DFT results

Pt₄NiCu₅ (P4/mmm, #123), constrained to the Pt₄AuCu₅ lattice
functional: vdW-DF-C09
density of states within about 0.2 eV of the Fermi level: 1.045 states/eV per atom
spin polarisation near the Fermi level: -22.63 %
largest spin moment on one atom: 0.358 μB